DFT results

Fe3PdNi2 (space group C2/m) by DFT-PBEsol => min. Pd–1NN distance 2.566 Å, maximum first-shell Pd–neighbour separation r_max 2.600 Å